First-principles data

Lu2Ni21B6 in Fm-3m, no. 225 | DFT-r2SCAN | occupation n_2p per B atom 2.8 | occupied B 2p band centre relative to EF -4.75 eV
KPdSn in C2/m, no. 12 | DFT-r2SCAN | occupation n_5p per Sn atom 2.9 | occupied Sn 5p band centre relative to EF -2.22 eV
CrN in P-6m2, no. 187 | DFT-r2SCAN | occupation n_3d per Cr atom 4.5 | occupied Cr 3d band centre relative to EF -3.30 eV | occupation n_2p per N atom 4.1 | occupied N 2p band centre relative to EF -5.52 eV
Pt3Bi4 in C2/m, no. 12 | DFT-r2SCAN | occupation n_5d per Pt atom 9.1 | occupied Pt 5d band centre relative to EF -3.42 eV | occupation n_6s per Bi atom 1.9 | occupied Bi 6s band centre relative to EF -11.12 eV | occupation n_6p per Bi atom 3.1 | occupied Bi 6p band centre relative to EF -3.40 eV